Simulation summary

Q: What does SCAN+rVV10 give for ScIrCoGe (F-43m) (at 5 GPa)?
A: The density of electronic states g(E) within roughly 0.2 eV on either side of the Fermi level is 0.281 states/eV per atom, the Fermi velocity averaged over the Fermi surface is 5.351 10⁵ m/s, the degree of spin polarisation around E_F is 79.14 % and the maximum site-projected spin moment is 1.345 μB.

Task: estimate the HSE06 result for Ba2SnIn (Cm) (-4.5% uniaxial strain along [100]).
Answer: density of electronic states g(E) within roughly 0.2 eV on either side of the Fermi level 0.548 states/eV per atom and Fermi velocity averaged over the Fermi surface 4.475 10⁵ m/s

Task: estimate the sX-LDA result for Ti5WMn4 (P4/mmm) (at 4 GPa).
Answer: density of electronic states g(E) within roughly 0.2 eV on either side of the Fermi level 0.697 states/eV per atom

Q: What does r2SCAN give for Lu4ScTl5 (P4/mmm)?
A: The density of electronic states g(E) within roughly 0.2 eV on either side of the Fermi level is 0.750 states/eV per atom.

Task: estimate the vdW-DF result for InAl3N3As (P3m1).
Answer: density of electronic states g(E) within roughly 0.2 eV on either side of the Fermi level 0.114 states/eV per atom

Q: What does PBEsol give for Zr3CrAl2C2 (P3m1)?
A: The density of electronic states g(E) within roughly 0.2 eV on either side of the Fermi level is 0.473 states/eV per atom, the degree of spin polarisation around E_F is 4.11 % and the maximum site-projected spin moment is 1.277 μB.

Task: estimate the HSEsol result for HgS (P63/mmc).
Answer: density of electronic states g(E) within roughly 0.2 eV on either side of the Fermi level 0.142 states/eV per atom

Task: estimate the LDA+U result for Ce2CN2O2 (P-3m1).
Answer: density of electronic states g(E) within roughly 0.2 eV on either side of the Fermi level 2.111 states/eV per atom, degree of spin polarisation around E_F 91.50 % and maximum site-projected spin moment 0.806 μB